titanium tin sulfide (TiSn2S6) in P-3m1, neutral S on the Sn site, 36-atom cell, chemical potentials of the pure elements
functional: LDA
remark: doubtful: it includes the strain energy of another functional's geometry
ΔEf: 2.25 eV

AlAs4BGa2 (11-20) in P3m1, 3.8 Å slab
functional: PBEsol
avg. NN distance rNN: 2.240 angstrom
film thickness measured between the outermost atomic centers: 2.615 angstrom
minimum interatomic distance: 1.981 angstrom

Mg3STe2 (11-20) in P-3m1, 6.0 Å slab
functional: PET-OMat-S (machine-learned potential)
surface energy: 0.59 J/m2

ordered Hf0.5Zr0.5Se2 (010) in P2_1/m, 7.9 Å slab
functional: HSE06@PBE
VBM depth below vacuum: 5.61 eV

GeSb2Se2Te2, neutral vacant Te site (3-fold site) in a sheet, 28 atoms/cell
functional: r²SCAN
remark: doubtful
VBM depth below vacuum: 4.81 eV

tungsten ruthenium oxide (WRuO4) in P-42_1m, neutral vacant O site (next to 2 Ru and 1 W), 24 atoms/cell
functional: PBEsol
DOS within ~0.4 eV of EF: 0.305 states/eV per atom

ferroelectric orthorhombic HfO2 (100), 10.4 Å slab
functional: PBE
CBM depth below vacuum: 3.10 eV
expt.: HfO2 (phase not stated): electron affinity = 2.7 eV

γ-GaSe in R3m, atomically thin sheet, 4L
functional: r²SCAN
remark: doubtful
VBM depth below vacuum: 5.55 eV
expt.: GaSe (phase not stated): ionisation energy = 5.4 eV

Al8C3Ge3 in Cm
functional: LDA
average volume per atom: 15.4 Å3/atom

PdNiGe2 in Pmc21, (010) surface, 11.9 Å film
functional: LDA
electron work function: 4.61 eV

hafnium zirconium tin sulfide (HfZr3Sn4S16) in P2/m
functional: PW91
remark: doubtful: the gap is so narrow that the bands may be inverted
conduction-band effective mass: 0.20 m₀

calcium magnesium antimonide (CaMg2Sb2) in P-3m1, (0001)-oriented surface, 14.9 Å slab
functional: HSE06@PBE
calculated band-gap energy: 1.82 eV